Computed values

Hf3ZrO8 (space group P-42m), +1% uniaxial strain along [001], other dimensions held by PET-MAD-S 1.6 (machine-learned potential) -> energy relative to the unstrained cell 1.132 meV/atom, uniaxial stress, positive in tension 3.099 GPa
trigonal YLaO3 (space group No. 156), (10-10) biaxial strain, ε = +1.5% by PBE -> energy relative to the unstrained cell 1.298 meV/atom, mean in-plane stress, positive in tension 0.981 GPa
GdCoNi4 (space group Cmmm), +1.5% uniaxial strain along [100] by PET-OMat-S (machine-learned potential) -> energy relative to the unstrained cell 1.458 meV/atom, uniaxial stress, positive in tension 2.264 GPa
tetragonal W3Ge2Si4 (space group No. 139), (001) biaxial strain, ε = +0.75% by PET-OMAD-S (machine-learned potential) -> energy relative to the unstrained cell 2.156 meV/atom, mean in-plane stress, positive in tension 3.276 GPa